[GGA-PBEsol] tantalum trialuminide in I4/mmm, tetragonal, N_{i} center, D022 structure (remark: not checked against measurements): defect formation energy relative to the lowest-energy N site at the Al-rich limit where a native defect becomes spontaneous = 1.22 eV, defect formation energy relative to the lowest-energy N site at the Ta-rich limit where a native defect becomes spontaneous = 0.00 eV, defect formation energy relative to the lowest-energy N site, with chemical potentials halfway between their extremes = 0.09 eV
[GGA-PBEsol] nickel disilicide in Fm-3m, cubic, nitrogen displaced off-center from the nickel lattice site (remark: not checked against measurements; the real crystal may never be dilute in its defects): defect formation energy relative to the lowest-energy N site at the Ni-rich limit where a native defect becomes spontaneous = 0.27 eV, defect formation energy relative to the lowest-energy N site at the Si-rich limit where a native defect becomes spontaneous = 0.00 eV, defect formation energy relative to the lowest-energy N site, with chemical potentials halfway between their extremes = 0.00 eV